formula & space group & functional & formation energy [eV per atom] & lab value \\
\hline
B2 Co3 Mn1 & Fmm2, no. 42 & r2SCAN & -0.26 & - \\
I8 Ru1 Zn3 & P6$_{3}$mc, no. 186 & HSE06+D3 & -0.53 & - \\
C1 Hf2 I2 & P-3m1, no. 164 & r2SCAN+rVV10 & -0.98 & - \\
Ca4GeTeSeS3 & P4/nmm & r2SCAN+rVV10 & -1.93 & - \\
Ag2WS4 & I-42m & HSE06+D3 & -0.24 & - \\
HfS & P63/mmc & r2SCAN & -1.39 & - \\
Pd2CuAg & Fm-3m & r2SCAN & -0.02 & - \\
Hg1 In1 P1 Se1 & R3m, no. 160 & r2SCAN+rVV10 & -0.31 & - \\
Be12 Pt1 & I4/mmm, no. 139 & r2SCAN & -0.09 & - \\
B1 Hf5 N3 & P3m1, no. 156 & PBEsol & -1.42 & - \\
B16 Bi8 Fe7 La1 O48 & R-3, no. 148 & r2SCAN+U & -2.19 & - \\
Ba1 Hf6 N18 Rb2 Sc9 & P-31m, no. 162 & r2SCAN & -1.88 & - \\
Y3Bi2O & P4/nmm & r2SCAN & -1.80 & - \\
Ac2NTe & P4/nmm & r2SCAN & -1.55 & - \\
Ag2 Mg1 Sn1 Te4 & I-42m, no. 121 & r2SCAN+rVV10 & -0.34 & - \\
Al4 As1 Sb3 & P6$_{3}$mc, no. 186 & r2SCAN+rVV10 & -0.31 & - \\
Li2V4O11 & P-1 & r2SCAN+U+rVV10 & -2.30 & - \\
Ni3 Sb1 & I4/mmm, no. 139 & r2SCAN & -0.11 & Ni3 Sb1 (δ, Pmmn): formation enthalpy -75.3 kJ/mol \\
As1 Ga4 Sb3 & C2, no. 5 & r2SCAN+rVV10 & -0.25 & - \\
KBa2PCl2 & P63/mmc & r2SCAN+rVV10 & -2.07 & - \\
Ag1 Al1 Cd2 S4 & Pmn2$_{1}$, no. 31 & r2SCAN+rVV10 & -0.84 & - \\
Hf1 O8 Sn3 & P2/m, no. 10 & r2SCAN & -2.34 & - \\
Mo1 Pt1 Si1 & Pnma, no. 62 & r2SCAN & -0.50 & - \\
Co1 Fe1 N1 & P4mm, no. 99 & r2SCAN & 0.05 & - \\
K3 Se2 Tl1 & I-42d, no. 122 & HSE06 & -0.98 & - \\
Ca1 Cs1 O10 Si4 Tl1 & P-1, no. 2 & PBEsol & -2.67 & - \\
O1 Ru1 Tc3 & P-3m1, no. 164 & r2SCAN & -0.50 & - \\
Ta2O5 & C2/m & PBEsol & -2.82 & Ta2O5 (phase not stated): formation enthalpy -2090 kJ/mol (298 K) \\
Cu2NS4 & C2/m & r2SCAN+rVV10 & -0.13 & - \\
O3 Sc2 & R-3c, no. 167 & PBE0 & -3.71 & O3 Sc2 (C-type (bcc), Ia-3): formation enthalpy -1909 kJ/mol (298.15 K) \\
Lu3 N4 Y1 & P6$_{3}$/mmc, no. 194 & r2SCAN & -1.92 & - \\
Co9 Fe4 Mn3 & Pm-3m, no. 221 & r2SCAN & -0.20 & - \\